Relaxed structures from a DFT study of La on Zr's site next to interstitial H in ZrO2 (P21/c)

They can include metastable forms and reference structures, such as a clean host or a free molecule. Learned potentials proposed many of the starting structures, and made any amorphous part.

A periodic cell (HLaO96Zr47), relaxed in HSE06:
145
Lattice="-4.2653 -10.3944 -5.2491 4.2653 -10.3944 5.2491 -11.1837 5.1972 5.2491" pbc="T T T"
Zr -3.352 -10.167 -3.717
O -4.929 -9.058 -2.734
O -4.463 -11.722 -2.501
O -4.468 -6.529 -2.54
O -2.597 -14.692 -1.829
O -7.771 -9.51 -1.82
O -2.583 -9.494 -1.844
O -2.616 -4.308 -1.822
Zr -6.073 -5.426 -1.555
Zr -6.054 -10.622 -1.534
Zr -3.792 -13.205 -1.095
Zr -8.988 -8.015 -1.11
Zr -3.826 -8.03 -1.109
O -2.055 -17.314 -0.789
O -7.248 -12.145 -0.826
O -2.094 -12.091 -0.792
O -12.392 -6.919 -0.802
O -7.352 -6.873 -0.798
O -2.148 -6.855 -0.741
O -5.448 -3.864 -0.23
O -0.22 -19.516 -0.104
O -5.35 -14.351 -0.102
O -0.226 -14.329 -0.128
O -5.389 -9.183 -0.122
O -0.207 -9.153 -0.139
O -10.553 -9.143 -0.114
O -10.524 -3.93 -0.122
O -0.223 -3.931 -0.124
O -5.053 -6.61 -0.029
O -4.932 -11.689 0.123
O -10.088 -6.462 0.12
O -3 -3.311 0.731
O -3.036 -13.89 0.79
O -8.235 -8.702 0.788
O -3.049 -8.707 0.772
O -13.343 -3.485 0.794
O -8.199 -3.486 0.801
Zr -1.315 -17.968 1.099
Zr -6.503 -12.784 1.111
Zr -1.337 -12.775 1.101
Zr -11.643 -7.581 1.096
Zr -6.549 -7.618 1.084
Zr -1.292 -7.637 1.085
Zr -11.638 -2.378 1.099
Zr -6.487 -2.379 1.098
Zr -1.306 -2.345 1.059
Zr -4.249 -15.36 1.539
Zr 0.9 -15.373 1.525
Zr -9.418 -10.179 1.544
Zr -4.255 -10.188 1.516
Zr 0.914 -10.197 1.519
La -4.195 -5.074 1.46
Zr -9.403 -4.981 1.518
Zr 0.906 -4.974 1.525
Zr -4.245 0.223 1.53
O -2.547 -16.487 1.824
O -7.699 -11.291 1.818
O -2.548 -11.302 1.846
O -12.833 -6.09 1.825
O -7.693 -6.075 1.819
O -7.699 -0.893 1.833
O -2.511 -0.85 1.814
O -2.328 -6.221 1.986
O -5.842 -14.258 2.504
O -0.659 -14.255 2.469
O -10.97 -9.056 2.509
O -5.831 -9.114 2.487
O -0.654 -9.078 2.506
O -10.971 -3.858 2.494
O -0.662 -3.867 2.515
O -5.836 1.341 2.503
O -5.874 -3.792 2.645
O -5.38 -16.922 2.736
O -10.509 -11.725 2.745
O -5.369 -11.743 2.744
O -0.209 -11.712 2.737
O -10.508 -6.536 2.74
O -10.509 -1.333 2.746
O -5.477 -6.642 2.798
O -0.036 -6.555 2.791
O -5.363 -1.297 2.75
O -8.653 -14.708 3.435
O -3.511 -14.685 3.401
O -8.643 -9.506 3.412
O -3.483 -9.475 3.403
O 1.683 -9.514 3.405
O -8.674 -4.331 3.433
O -8.656 0.888 3.415
O -3.265 -4.112 3.521
H -2.692 -3.329 3.605
Zr -6.94 -15.809 3.727
Zr -12.077 -10.606 3.729
Zr -6.929 -10.614 3.713
Zr -1.789 -10.607 3.728
Zr -12.072 -5.422 3.711
Zr -6.959 -5.429 3.737
Zr -12.091 -0.222 3.729
Zr -6.96 -0.2 3.712
Zr -1.607 -5.53 3.777
Zr 0.473 -13.177 4.13
Zr -9.834 -2.816 4.138
Zr -9.843 2.385 4.146
Zr -9.837 -13.202 4.158
Zr -4.694 -13.204 4.158
Zr 0.515 -8.059 4.162
Zr -9.846 -8.018 4.153
Zr -4.7 -8.03 4.16
Zr -4.844 -2.747 4.219
O 2.217 -12.066 4.393
O -8.127 -12.101 4.452
O -3.012 -12.064 4.477
O -8.143 -6.919 4.459
O -3.005 -6.84 4.492
O -8.118 -1.723 4.451
O -6.262 -9.132 5.123
O -1.107 -9.121 5.13
O -6.307 -3.944 5.185
O -10.93 -11.652 5.363
O -5.809 -11.654 5.369
O -0.66 -11.638 5.368
O -10.946 -6.473 5.367
O -5.81 -6.456 5.384
O -0.617 -6.496 5.389
O -10.953 -1.27 5.362
O -5.817 -1.269 5.373
O -10.912 3.953 5.354
O -9.082 -8.691 6.045
O -3.934 -8.694 6.049
O -9.089 1.713 6.042
O 1.237 -8.692 6.054
O -9.109 -3.464 6.06
O -3.977 -3.468 6.06
Zr -7.374 -7.578 6.348
Zr -2.238 -7.574 6.357
Zr -7.408 -2.384 6.376
Zr -5.145 -10.181 6.772
Zr -5.141 -4.981 6.791
O -8.546 -6.065 7.049
O -8.571 -11.295 7.097
O -3.434 -6.087 7.091
O -8.55 -0.859 7.068
O -6.709 -9.06 7.751
O -6.705 -3.848 7.774
O -6.236 -6.534 7.99
Zr -7.779 -5.399 8.965

A periodic cell (HLaO96Zr47, charge -2), relaxed in HSE06:
145
Lattice="-4.2653 -10.3944 -5.2491 4.2653 -10.3944 5.2491 -11.1837 5.1972 5.2491" pbc="T T T"
Zr -3.358 -10.177 -3.744
O -4.947 -9.092 -2.753
O -4.5 -11.739 -2.559
O -4.438 -6.595 -2.496
O -2.51 -14.598 -2.084
O -2.6 -9.489 -1.855
O -7.76 -9.523 -1.837
O -2.509 -4.265 -1.848
Zr -6.036 -10.626 -1.534
Zr -6.019 -5.477 -1.489
Zr -3.82 -13.286 -1.194
Zr -8.956 -8.025 -1.116
Zr -3.793 -8.035 -1.1
O -2.198 -12.064 -0.94
O -2.108 -17.267 -0.782
O -7.251 -12.085 -0.782
O -7.213 -7.004 -0.791
O -12.387 -6.926 -0.836
O -2.097 -6.888 -0.8
O -10.524 -9.143 -0.152
O -0.228 -19.544 -0.127
O -5.443 -14.274 -0.135
O -5.383 -9.139 -0.123
O -0.267 -9.121 -0.126
O -10.525 -3.933 -0.133
O -5.378 -3.936 -0.08
O -0.216 -3.936 -0.143
O -4.889 -11.659 0.106
O -10.061 -6.466 0.097
O -4.92 -6.46 0.132
O -2.944 -14.445 0.315
O -8.221 -8.689 0.8
O -3.096 -8.601 0.82
O -13.341 -3.491 0.784
O -8.209 -3.457 0.765
O -3.035 -3.5 0.786
Zr -1.343 -17.973 1.117
Zr -6.455 -12.775 1.099
Zr -11.634 -7.583 1.064
Zr -6.505 -7.587 1.1
Zr -1.347 -7.565 1.092
Zr -11.6 -2.4 1.061
Zr -6.493 -2.396 1.082
Zr -1.332 -2.366 1.076
La -1.503 -12.885 1.165
Zr 0.95 -15.406 1.525
Zr -9.406 -10.182 1.521
Zr 0.867 -10.196 1.514
Zr -4.276 -10.145 1.543
Zr -9.391 -4.964 1.484
Zr -4.255 -4.973 1.538
Zr 0.915 -4.976 1.458
Zr -4.252 0.215 1.523
Zr -4.226 -15.301 1.562
O -7.713 -11.295 1.826
O -2.52 -10.993 1.842
O -12.824 -6.08 1.77
O -7.678 -6.07 1.8
O -2.536 -6.07 1.837
O -7.663 -0.869 1.772
O -2.559 -0.916 1.833
O -2.533 -16.544 1.9
H -3.95 -13.289 2.054
O -5.953 -14.303 2.525
O -10.965 -9.055 2.463
O -5.85 -9.025 2.516
O -0.661 -9.017 2.513
O -10.966 -3.871 2.488
O -5.826 -3.852 2.51
O -0.67 -3.88 2.475
O -5.821 1.323 2.488
O -5.385 -16.955 2.738
O -0.567 -14.419 2.651
O -5.423 -11.664 2.734
O -10.506 -6.54 2.697
O -5.361 -6.508 2.747
O -0.203 -6.505 2.736
O -10.484 -1.349 2.712
O -10.539 -11.717 2.756
O -5.368 -1.339 2.758
O -0.145 -11.665 2.855
O -8.68 -14.721 3.433
O -8.643 -9.495 3.401
O 1.681 -9.457 3.392
O -8.641 -4.308 3.384
O -3.497 -4.291 3.418
O -8.643 0.865 3.386
O -3.553 -9.489 3.501
O -3.545 -14.911 3.556
Zr -6.93 -15.803 3.716
Zr -12.108 -10.601 3.708
Zr -6.951 -10.608 3.722
Zr -1.783 -10.557 3.734
Zr -12.083 -5.45 3.705
Zr -6.936 -5.407 3.714
Zr -1.786 -5.414 3.733
Zr -12.057 -0.228 3.701
Zr -6.937 -0.226 3.704
Zr -4.633 -13.225 4.014
Zr -9.842 -8.006 4.133
Zr 0.466 -7.99 4.145
Zr -9.856 -2.841 4.133
Zr -9.829 2.377 4.11
Zr -9.857 -13.207 4.155
Zr 0.472 -13.224 4.165
Zr -4.714 -7.988 4.166
Zr -4.691 -2.806 4.161
O -2.912 -12.161 4.352
O -8.105 -6.913 4.432
O -8.137 -1.724 4.422
O -8.145 -12.099 4.451
O 2.175 -12.082 4.465
O -2.992 -6.886 4.454
O -11.272 -9.24 5.068
O -6.272 -9.124 5.13
O -1.112 -9.097 5.128
O -6.268 -3.933 5.119
O -5.792 -11.657 5.332
O -10.891 -6.417 5.283
O -10.946 -1.283 5.334
O -10.935 3.924 5.345
O -10.951 -11.714 5.398
O -0.666 -11.65 5.404
O -5.808 -6.444 5.37
O -0.672 -6.429 5.367
O -5.826 -1.272 5.372
O -9.049 1.676 5.938
O -9.064 -8.681 6.045
O 1.221 -8.707 6.022
O -9.09 -3.526 6.002
O -3.949 -3.47 6.048
O -3.953 -8.648 6.065
Zr -7.378 -7.572 6.343
Zr -7.393 -2.394 6.332
Zr -2.218 -7.553 6.35
Zr -5.126 -10.178 6.739
Zr -5.13 -4.964 6.775
O -8.541 -11.304 7.068
O -8.585 -6.086 7.071
O -3.438 -6.079 7.067
O -8.596 -0.942 7.051
O -6.685 -9.06 7.733
O -6.715 -3.851 7.742
O -6.26 -6.524 7.976
Zr -7.824 -5.406 8.954

A periodic cell (HLaO96Zr47), relaxed in DD-r2SCAN (20.6% exact exchange):
145
Lattice="-4.2734 -10.3983 -5.2344 4.2734 -10.3983 5.2344 -11.1317 5.1992 5.2344" pbc="T T T"
Zr -3.362 -10.177 -3.705
O -4.936 -9.058 -2.719
O -4.456 -11.728 -2.5
O -4.461 -6.535 -2.538
O -2.622 -14.729 -1.797
O -7.781 -9.542 -1.79
O -2.608 -9.532 -1.81
O -2.647 -4.347 -1.776
Zr -6.064 -5.421 -1.55
Zr -6.046 -10.619 -1.529
Zr -3.79 -13.204 -1.091
Zr -8.974 -8.013 -1.105
Zr -3.822 -8.028 -1.106
O -2.031 -17.353 -0.811
O -7.22 -12.171 -0.845
O -2.071 -12.127 -0.815
O -12.343 -6.951 -0.825
O -7.32 -6.902 -0.819
O -2.121 -6.896 -0.77
O -5.447 -3.866 -0.222
O -0.231 -19.528 -0.096
O -5.346 -14.358 -0.095
O -0.237 -14.337 -0.119
O -5.387 -9.187 -0.114
O -0.215 -9.16 -0.131
O -10.536 -9.149 -0.106
O -10.507 -3.934 -0.113
O -0.236 -3.937 -0.113
O -5.037 -6.61 -0.036
O -4.914 -11.689 0.115
O -10.055 -6.461 0.114
O -3.048 -13.865 0.813
O -8.236 -8.674 0.814
O -3.065 -8.671 0.803
O -13.327 -3.455 0.82
O -8.197 -3.46 0.823
O -3.026 -3.263 0.767
Zr -1.309 -17.98 1.098
Zr -6.483 -12.793 1.107
Zr -1.331 -12.786 1.098
Zr -11.608 -7.589 1.095
Zr -6.527 -7.625 1.082
Zr -1.282 -7.646 1.082
Zr -11.603 -2.384 1.097
Zr -6.466 -2.386 1.095
Zr -1.3 -2.353 1.06
Zr -4.237 -15.371 1.536
Zr 0.898 -15.385 1.525
Zr -9.39 -10.187 1.54
Zr -4.243 -10.194 1.513
Zr 0.914 -10.207 1.515
La -4.174 -5.081 1.45
Zr -9.374 -4.988 1.514
Zr 0.904 -4.982 1.52
Zr -4.232 0.219 1.526
O -2.515 -16.463 1.795
O -7.655 -11.268 1.791
O -2.517 -11.275 1.815
O -12.77 -6.062 1.794
O -7.646 -6.048 1.792
O -7.655 -0.867 1.807
O -2.475 -0.813 1.783
O -2.267 -6.166 1.937
O -5.828 -14.259 2.504
O -0.659 -14.258 2.472
O -10.941 -9.057 2.51
O -5.818 -9.114 2.489
O -0.653 -9.08 2.507
O -10.941 -3.858 2.495
O -0.659 -3.861 2.517
O -5.823 1.345 2.503
O -5.857 -3.792 2.64
O -5.351 -16.93 2.722
O -10.466 -11.733 2.733
O -5.339 -11.748 2.729
O -0.193 -11.721 2.723
O -10.462 -6.543 2.727
O -10.464 -1.338 2.732
O -5.333 -1.3 2.736
O -5.447 -6.647 2.786
O -0.015 -6.567 2.78
O -3.511 -14.716 3.416
O 1.665 -9.555 3.426
O -8.63 -9.54 3.432
O -3.483 -9.505 3.418
O -8.658 -4.361 3.449
O -8.645 0.858 3.433
O -8.64 -14.743 3.452
O -3.26 -4.141 3.536
H -2.685 -3.361 3.598
Zr -6.909 -15.809 3.718
Zr -12.031 -10.605 3.72
Zr -6.899 -10.614 3.704
Zr -1.772 -10.605 3.718
Zr -12.023 -5.42 3.701
Zr -6.927 -5.425 3.728
Zr -12.042 -0.217 3.72
Zr -6.928 -0.196 3.703
Zr -1.584 -5.527 3.764
Zr -9.799 -13.202 4.147
Zr -4.671 -13.203 4.147
Zr 0.483 -13.174 4.121
Zr -9.806 -8.016 4.144
Zr -4.679 -8.028 4.15
Zr -9.793 -2.812 4.127
Zr -9.805 2.39 4.136
Zr 0.527 -8.059 4.153
Zr -4.816 -2.743 4.204
O 2.254 -12.116 4.348
O -8.07 -12.137 4.416
O -2.973 -12.092 4.442
O -8.085 -6.951 4.424
O -2.965 -6.867 4.449
O -8.06 -1.753 4.417
O -6.238 -9.137 5.119
O -1.098 -9.124 5.123
O -6.276 -3.947 5.176
O -10.874 -11.652 5.344
O -5.768 -11.655 5.348
O -0.635 -11.635 5.344
O -10.889 -6.473 5.347
O -10.892 -1.269 5.34
O -10.857 3.957 5.335
O -5.767 -6.455 5.364
O -0.588 -6.496 5.369
O -5.779 -1.263 5.354
O -9.059 -8.661 6.061
O -3.923 -8.669 6.057
O 1.232 -8.665 6.064
O -9.085 -3.435 6.071
O -3.964 -3.441 6.068
O -9.066 1.744 6.052
Zr -7.331 -7.586 6.333
Zr -2.208 -7.581 6.338
Zr -7.365 -2.389 6.361
Zr -5.109 -10.19 6.755
Zr -5.104 -4.987 6.772
O -3.38 -6.06 7.046
O -8.474 -6.034 7.003
O -8.481 -0.829 7.024
O -8.501 -11.266 7.052
O -6.672 -9.062 7.739
O -6.667 -3.847 7.76
O -6.183 -6.539 7.963
Zr -7.724 -5.398 8.942

A periodic cell (HLaO96Zr47, charge -2), relaxed in DD-r2SCAN (20.6% exact exchange):
145
Lattice="-4.2734 -10.3983 -5.2344 4.2734 -10.3983 5.2344 -11.1317 5.1992 5.2344" pbc="T T T"
Zr -3.365 -10.184 -3.721
O -4.952 -9.091 -2.724
O -4.491 -11.744 -2.545
O -4.431 -6.596 -2.48
O -2.522 -14.611 -2.07
O -7.764 -9.551 -1.796
O -2.618 -9.513 -1.818
O -2.528 -4.289 -1.809
Zr -6.025 -10.625 -1.516
Zr -6.015 -5.474 -1.465
Zr -3.818 -13.289 -1.182
Zr -8.937 -8.022 -1.099
Zr -3.791 -8.032 -1.082
O -2.181 -12.089 -0.943
O -2.097 -17.284 -0.779
O -7.218 -12.115 -0.789
O -12.336 -6.952 -0.849
O -7.178 -7.036 -0.793
O -2.081 -6.915 -0.804
O -0.238 -19.55 -0.107
O -5.434 -14.284 -0.115
O -5.376 -9.15 -0.101
O -10.504 -9.149 -0.132
O -0.277 -9.126 -0.106
O -10.503 -3.938 -0.116
O -5.372 -3.941 -0.059
O -0.226 -3.938 -0.127
O -4.863 -11.669 0.116
O -10.028 -6.467 0.104
O -4.902 -6.46 0.14
O -2.936 -14.463 0.317
O -8.217 -8.664 0.835
O -13.318 -3.468 0.813
O -3.044 -3.475 0.818
O -8.201 -3.43 0.799
O -3.108 -8.576 0.856
Zr -1.335 -17.983 1.13
Zr -6.441 -12.782 1.109
Zr -11.598 -7.589 1.074
Zr -6.483 -7.596 1.112
Zr -1.341 -7.572 1.102
Zr -11.564 -2.405 1.07
Zr -6.47 -2.4 1.094
Zr -1.325 -2.371 1.083
La -1.511 -12.893 1.183
Zr 0.945 -15.414 1.533
Zr -9.38 -10.189 1.532
Zr 0.866 -10.204 1.523
Zr -9.361 -4.971 1.491
Zr -4.24 -4.98 1.547
Zr 0.914 -4.981 1.46
Zr -4.237 0.212 1.533
Zr -4.211 -15.319 1.571
Zr -4.26 -10.157 1.552
O -7.67 -11.27 1.809
O -2.484 -10.964 1.828
O -12.767 -6.059 1.757
O -7.631 -6.047 1.784
O -2.505 -6.045 1.824
O -2.529 -0.891 1.821
O -7.616 -0.84 1.755
O -2.513 -16.536 1.903
H -3.892 -13.299 2.081
O -5.923 -14.299 2.531
O -10.935 -9.052 2.476
O -5.83 -9.028 2.529
O -0.658 -9.014 2.529
O -10.934 -3.87 2.499
O -5.808 -3.851 2.524
O -0.671 -3.879 2.485
O -5.803 1.327 2.502
O -5.355 -16.963 2.736
O -0.567 -14.423 2.663
O -5.395 -11.673 2.732
O -10.461 -6.541 2.697
O -5.331 -6.515 2.747
O -0.185 -6.506 2.735
O -10.438 -1.351 2.708
O -10.497 -11.719 2.758
O -5.337 -1.341 2.757
O -0.128 -11.669 2.854
O -8.625 -9.522 3.426
O 1.675 -9.475 3.414
O -8.622 -4.335 3.406
O -3.495 -4.319 3.445
O -8.627 0.839 3.409
O -8.659 -14.748 3.455
O -3.555 -9.532 3.534
O -3.549 -14.941 3.589
Zr -6.898 -15.802 3.718
Zr -12.066 -10.593 3.712
Zr -6.917 -10.606 3.724
Zr -1.765 -10.555 3.74
Zr -12.034 -5.446 3.709
Zr -6.903 -5.405 3.716
Zr -1.767 -5.411 3.736
Zr -12.009 -0.224 3.702
Zr -6.904 -0.22 3.707
Zr -4.604 -13.224 4.018
Zr -9.804 -8.003 4.136
Zr 0.476 -7.986 4.148
Zr -9.814 -2.838 4.133
Zr -9.788 2.384 4.106
Zr -9.817 -13.204 4.156
Zr 0.481 -13.223 4.167
Zr -4.686 -7.988 4.167
Zr -4.667 -2.803 4.162
O -2.864 -12.192 4.331
O -8.089 -12.127 4.428
O 2.199 -12.107 4.445
O -8.051 -6.939 4.412
O -2.947 -6.921 4.429
O -8.081 -1.749 4.398
O -11.229 -9.243 5.073
O -6.243 -9.13 5.134
O -1.099 -9.103 5.135
O -6.239 -3.938 5.124
O -5.747 -11.661 5.322
O -10.836 -6.416 5.279
O -10.891 -1.282 5.324
O -10.877 3.93 5.335
O -10.896 -11.715 5.391
O -0.636 -11.653 5.396
O -5.765 -6.444 5.36
O -0.645 -6.43 5.361
O -5.784 -1.27 5.364
O -9.019 1.702 5.944
O 1.223 -8.688 6.038
O -9.059 -3.505 6.014
O -9.036 -8.66 6.063
O -3.941 -8.622 6.086
O -3.936 -3.444 6.065
Zr -7.335 -7.579 6.337
Zr -2.189 -7.562 6.347
Zr -7.349 -2.398 6.327
Zr -5.088 -10.188 6.731
Zr -5.094 -4.971 6.768
O -8.474 -11.283 7.038
O -8.519 -6.064 7.045
O -3.383 -6.051 7.034
O -8.531 -0.92 7.021
O -6.646 -9.061 7.728
O -6.674 -3.848 7.74
O -6.206 -6.526 7.958
Zr -7.768 -5.401 8.942

A periodic cell (HLaO96Zr47), relaxed in r2SCAN:
145
Lattice="-4.2817 -10.4501 -5.2588 4.2817 -10.4501 5.2588 -11.1779 5.2251 5.2588" pbc="T T T"
Zr -3.371 -10.224 -3.724
O -4.954 -9.102 -2.732
O -4.465 -11.787 -2.51
O -4.469 -6.568 -2.548
O -2.629 -14.806 -1.8
O -7.806 -9.592 -1.794
O -2.615 -9.583 -1.814
O -2.653 -4.371 -1.781
Zr -6.081 -5.452 -1.555
Zr -6.064 -10.677 -1.534
Zr -3.803 -13.274 -1.098
Zr -9.006 -8.057 -1.113
Zr -3.835 -8.072 -1.113
O -7.245 -12.234 -0.853
O -2.038 -17.441 -0.818
O -2.077 -12.191 -0.823
O -12.386 -6.989 -0.833
O -7.344 -6.94 -0.828
O -2.124 -6.936 -0.78
O -5.47 -3.886 -0.223
O -0.235 -19.626 -0.097
O -5.367 -14.431 -0.096
O -0.24 -14.409 -0.12
O -10.577 -9.196 -0.108
O -5.408 -9.233 -0.116
O -0.219 -9.206 -0.133
O -10.547 -3.954 -0.115
O -0.24 -3.958 -0.115
O -5.05 -6.642 -0.033
O -4.928 -11.747 0.117
O -10.087 -6.492 0.116
O -3.06 -13.932 0.822
O -8.266 -8.714 0.822
O -3.075 -8.712 0.811
O -13.376 -3.47 0.829
O -8.227 -3.474 0.831
O -3.037 -3.28 0.773
Zr -1.313 -18.065 1.105
Zr -6.506 -12.852 1.115
Zr -1.335 -12.845 1.106
Zr -6.55 -7.658 1.089
Zr -1.285 -7.68 1.09
Zr -11.648 -7.622 1.102
Zr -11.644 -2.391 1.104
Zr -6.489 -2.394 1.101
Zr -1.305 -2.361 1.068
Zr 0.898 -15.457 1.529
Zr -4.255 -15.443 1.541
Zr 0.913 -10.254 1.52
Zr -9.428 -10.233 1.545
Zr -4.261 -10.24 1.518
La -4.195 -5.1 1.46
Zr -9.411 -5.008 1.519
Zr 0.903 -5.003 1.525
Zr -4.25 0.225 1.531
O -2.525 -16.542 1.799
O -7.684 -11.321 1.795
O -2.528 -11.329 1.819
O -12.818 -6.09 1.798
O -7.674 -6.075 1.795
O -7.684 -0.867 1.81
O -2.487 -0.816 1.787
O -2.28 -6.191 1.94
O -5.855 -14.329 2.515
O -0.667 -14.328 2.483
O -5.844 -9.158 2.499
O -10.987 -9.102 2.521
O -0.662 -9.125 2.517
O -10.987 -3.876 2.505
O -0.667 -3.879 2.528
O -5.85 1.352 2.514
O -5.37 -17.016 2.736
O -10.503 -11.792 2.747
O -5.358 -11.807 2.743
O -0.194 -11.78 2.737
O -10.499 -6.576 2.74
O -5.887 -3.809 2.651
O -10.501 -1.345 2.745
O -5.352 -1.307 2.749
O -5.466 -6.679 2.799
O -0.017 -6.602 2.792
O -3.528 -14.793 3.436
O -3.499 -9.555 3.438
O 1.667 -9.606 3.446
O -8.675 -14.82 3.473
O -8.665 -9.59 3.452
O -8.694 -4.385 3.47
O -8.68 0.86 3.453
O -3.28 -4.165 3.555
H -2.702 -3.377 3.622
Zr -6.936 -15.893 3.737
Zr -12.076 -10.662 3.74
Zr -6.926 -10.671 3.724
Zr -1.781 -10.662 3.737
Zr -12.069 -5.451 3.72
Zr -6.955 -5.457 3.748
Zr -12.088 -0.223 3.739
Zr -6.956 -0.2 3.722
Zr -1.593 -5.557 3.783
Zr 0.478 -13.246 4.138
Zr -9.835 -2.83 4.144
Zr -9.841 -13.272 4.165
Zr -4.695 -13.273 4.164
Zr -9.849 -8.06 4.161
Zr -4.702 -8.073 4.167
Zr 0.522 -8.104 4.17
Zr -4.844 -2.759 4.222
Zr -9.847 2.398 4.154
O -8.104 -12.201 4.432
O 2.255 -12.179 4.365
O -8.12 -6.988 4.44
O -8.094 -1.765 4.433
O -2.989 -12.156 4.457
O -2.98 -6.903 4.464
O -6.27 -9.183 5.141
O -1.111 -9.171 5.146
O -6.309 -3.968 5.199
O -10.915 -11.71 5.37
O -5.792 -11.712 5.374
O -0.64 -11.693 5.37
O -10.931 -6.505 5.373
O -5.792 -6.487 5.389
O -0.592 -6.529 5.395
O -10.933 -1.274 5.366
O -5.803 -1.269 5.38
O -10.899 3.977 5.361
O -9.099 -8.702 6.093
O -3.945 -8.709 6.089
O 1.229 -8.705 6.096
O -3.986 -3.454 6.102
O -9.125 -3.45 6.104
O -9.105 1.754 6.084
Zr -7.363 -7.619 6.365
Zr -2.221 -7.614 6.369
Zr -7.399 -2.397 6.393
Zr -5.138 -10.236 6.784
Zr -5.133 -5.007 6.802
O -8.513 -6.062 7.032
O -8.539 -11.318 7.08
O -3.4 -6.087 7.074
O -8.521 -0.831 7.053
O -6.709 -9.106 7.773
O -6.705 -3.866 7.795
O -6.211 -6.572 8.001
Zr -7.76 -5.43 8.987
